First-principles data

r2SCAN+rVV10 on rev-vdW-DF2 geometries gives an ordered monolayer of the carboxylic acid C13H10O2 (R-COOH → RCOO* + H*, R = biphenyl-4-yl, H* on a surface anion) on clean (0001) facet of α-phase Al2O3 (2.56 molecules per square nanometre, with 1 in the computational cell) (remark: this kind of calculation missed its lab check; such changes were mostly too negative) a coating-induced work function change Δφ from the vacuum level shift under flat-band conditions of -1.43 eV.
PBE0-D3(BJ)/SMD//B3LYP-D4 with no outer waters gives the aqueous conversion of [Ge(HO2)(OH)5]²⁻ (octahedral, singlet, ligand bound by 1 O, protonated at O) to [GeO(HO2)(OH)3]²⁻ (trigonal bipyramidal, singlet, ligand bound by 1 O, protonated at O) (balanced by liquid water; ligand, in any protonation state: peroxide) (remark: not checked against measurements) a standard free energy change ΔG° at 25 °C of 10.2 kJ mol⁻¹.